An O vacancy with added 2 H (charge +2; 3.0 Å into the amorphous Al2O3 from the interface; nearest its centre are H at 1.4 Å, O at 1.9 Å and Al at 2.0 Å) in a stack of amorphous Al2O3 on amorphous SiO2 was studied in PBEsol on HSE06 geometries (remark: atoms' shifts narrowly missed their lab check; one small model of the interface), where its change in initial-state Al 2p binding energy caused by the defect at one atom 5.4 Å from its centre equals 0.74 eV.
Within RPBE, Mg at the Mo(110)/TiN(001) coincidence interface (area per solute 0.84 nm², supercell with 12:10 surface cells, rotation angle 26.2°, in-plane strains in TiN of -1.9% and -4.1%) (remark: the same calculation in r2SCAN missed its lab check; an idealized interface, with no sites tried inside the TiN; the fracture surfaces are metastable) is found to have a ΔW_sep per solute atom (Rice-Wang), solute on the TiN fracture surface, negative for embrittlement of 1.13 eV.
Within DFT-LDA, perovskite (BaTiO3)_8 containing 1 Ti-site In and 1 O-site F (lowest-energy configuration found, zero stress, space group P1, pseudocubic axes with a ≤ b ≤ c) (remark: the same calculation in PBEsol on the r2SCAN+rVV10 structure missed its lab check) is found to have a high-frequency dielectric constant along a of 5.81, a clamped-ion permittivity along the b axis of 5.66 and an ε^∞_cc of 5.47.
Within DFT (PBEsol), the band of the Si-N stretch of NH bonded to two Si (mixed with the Si-N stretch of NH2 bonded to Si; one mode per cell) at the reacting site before the step N-H* + Hf(NMe2)4 → N-Hf(NMe2)3* + HNMe2 on amorphous Si3N4 surface carrying 4.3 × 10¹⁴ NH2/cm² and 4.3 × 10¹⁴ NH/cm² (1.2 nm² per periodic cell) (remark: not checked against measurements; one small patch, and a learned potential made the glass) is found to have an I_IR per cell (E ⊥ surface) of 1.5 km/mol.
A Ga atom (bonded to 4 O; 3.08 Å from the defect) at interstitial H (charge -1; as H on metal; nearest metals Ga at 1.6 Å, Ga at 2.7 Å, Zn at 3.0 Å, Zn at 3.0 Å and Ga at 3.1 Å) in amorphous Ga-Zn oxide (Ga:Zn = 2:1) was studied in r2SCAN meta-GGA (remark: not checked against measurements; a learned potential made the glass; usually not the lowest form at this charge; without the cell's charged background, about 0.2 eV higher per unit of positive charge; with the core hole its sign may differ), where its ΔE_B(Ga 1s, initial state) with respect to the pristine-film Ga average equals -0.06 eV and its initial-state contribution to the Ga 1s binding energy shift, referenced to the same atom with no defect present equals -0.01 eV.
an N dangling bond (backed by three Ga) with S in place of the N near the interface of SiO2 on the polar faces of GaN (1.1 Å into the GaN from interface 2, the N face, (000-1), of GaN against SiO2) was studied in r2SCAN meta-GGA (remark: one site in one model; shallow levels aren't counted; the defect moves or rebonds away from this site), where its charge state with minimum formation energy at the GaN VBM equals 2 e and its q (E_F at GaN CBM) equals 0.00 e.
gaseous GeFBr2 (name: dibromofluorogermyl radical) was studied in G0W0@ωB97X-D3(BJ)//ωB97X-D3(BJ) (remark: not checked against measurements), where its binding energy of occupied level 1 counted down from the HOMO, degenerate levels counted once equals 9.8 eV, its binding energy of occupied level 2 counted down from the HOMO, degenerate levels counted once equals 11.3 eV, its binding energy of occupied level 3 counted down from the HOMO, degenerate levels counted once equals 11.6 eV, its binding energy of occupied level 4 counted down from the HOMO, degenerate levels counted once equals 11.9 eV, its binding energy of occupied level 5 counted down from the HOMO, degenerate levels counted once equals 12.3 eV and its binding energy of occupied level 6 counted down from the HOMO, degenerate levels counted once equals 12.7 eV.
Within HSE06 hybrid DFT, Si on Al's site in theta-Al2O3 (C2/m) (charge 0, spin 1/2, on the Al site with 4 O at a mean 1.77 Å, about C1 symmetry, nucleus: Si with 4 O at 1.69 to 1.75 Å, part of the defect and with the most spin) (remark: this charge is never the stable one) is found to have a Voronoi atomic spin population ρ of 0.370 electrons, a s-projected spin magnetization within the atom's PAW sphere of 0.066 electrons, a local p-channel spin population (PAW-sphere projection) of 0.088 electrons and a d-projected spin magnetization within the atom's PAW sphere of 0.035 electrons.
the gas-phase ligand exchange Rh(hfac)(CO)2 + SiH3N(CH3)2 → Rh(N(CH3)2)(CO)2 + SiH3OC(CF3)(CHC(CF3)(O)) (hfac: hexafluoroacetylacetonate) was studied in ωB97M-V//ωB97X-D3(BJ) (remark: not checked against measurements), where its heat of reaction ΔH at 298 K equals 153.6 kJ mol⁻¹, its free enthalpy of reaction Δ_rG at 100 °C and 1 bar equals 144.2 kJ mol⁻¹, its free enthalpy of reaction Δ_rG at 200 °C and 1 bar equals 142.0 kJ mol⁻¹, its free enthalpy of reaction Δ_rG at 300 °C and 1 bar equals 139.8 kJ mol⁻¹ and its free enthalpy of reaction Δ_rG at 400 °C and 1 bar equals 137.7 kJ mol⁻¹.
the reaction Ti(CH3CH(CH3)O)4(g) → Ti(s) + 4 C2H2(g) + 4 CO(g) + 10 H2(g) was studied in r²SCAN+rVV10//rev-vdW-DF2 (remark: this method missed its lab check, putting depositions too far uphill), where its reaction energy from total electronic energies equals 26.84 eV, its Gibbs free energy change at 200 °C for gaseous reactants and products each at 1 bar equals 12.75 eV, its Gibbs free energy change at 300 °C for gaseous reactants and products each at 1 bar equals 10.38 eV and its Gibbs free energy change at 400 °C for gaseous reactants and products each at 1 bar equals 8.00 eV.
Within harmonic transition-state theory on r²SCAN+rVV10//rev-vdW-DF2, the reaction PO* → O* + P* on Rh(100) (remark: the same calculation in rev-vdW-DF2 missed its lab check on barriers) is found to have a log10(k_f/s⁻¹) at 200 °C of -4.3, a log10(k_f/s⁻¹) at 300 °C of -1.4, a log10(k_f/s⁻¹) at 400 °C of 0.7 and a log10 of the reverse reaction rate per site in s⁻¹ at unit coverages and 300 °C of -2.1.
the gas-phase silylation MoCp2Cl2 + SiH4 → Mo(SiH3)CpCl2 + CpH was studied in r²SCAN-D4//ωB97X-D3(BJ) (remark: not checked against measurements; part of the path wasn't followed, so the barrier may be higher), where its activation enthalpy at 298 K relative to the separated reactants on the singlet surface equals 165.1 kJ mol⁻¹.
The recoil ejection of Br from the surface of initially adsorbate-free Mo(110) slab with Br added at an areal density of 10.7 nm⁻² (0.84 nm² slab at 0 K, outermost Br with 1 bond to substrate Mo, launched at 2.502 eV along the outward normal, single run) was studied in r²SCAN molecular dynamics (remark: the fragment may still share charge with the slab where its flight was stopped), where its ΔE_pot at 23.08 fs equals 0.26 eV, its ΔE_pot at 43.15 fs equals 0.56 eV, its ΔE_pot at 69.83 fs equals 0.85 eV, its ΔE_pot at 100.22 fs equals 1.11 eV, its ΔE_pot at 128.87 fs equals 1.37 eV and its ΔE_pot at 164.87 fs equals 1.64 eV.
Within scalar-relativistic ωB97M-V, an isolated pair of neutral Os and Ir atoms (lowest electronic state found, classical scattering by the repulsive part of the potential, by centre-of-mass energy) (remark: not checked against measurements) is found to have a MTCS at 100 eV of 5.19 Å², a MTCS at 300 eV of 3.61 Å², a MTCS at 1000 eV of 2.21 Å² and a MTCS at 3000 eV of 1.31 Å².
Within r²SCAN molecular dynamics, the recoil ejection of O from the surface of bare tetragonal SrTiO3(001), SrO-ended (kick along the outward normal to the O atom, which has 1 O-Ti and 4 O-Sr bonds to the surface and is outermost, 1.21 nm² cell at 0 K) (remark: not checked against measurements) is found to have an est. post-escape outward K.E. of O (recoil energy 12.47 eV) of 3.05 eV.
Within r²SCAN on r²SCAN+rVV10 geometries, the reaction Si-O + NH3 → Si-NH2 + H-O of one molecule with one Si-O bond in a-TiSi2O6 (lowest value found among bonds of this type) (remark: the same calculation in r2SCAN+rVV10 missed its lab check on reaction energies; a learned potential made the glass; the search is unsure in glasses with a metal; includes a lasting rearrangement of the glass) is found to have a product-state energy with the free molecule plus empty glass as the zero of energy (negative = more stable) of -0.53 eV.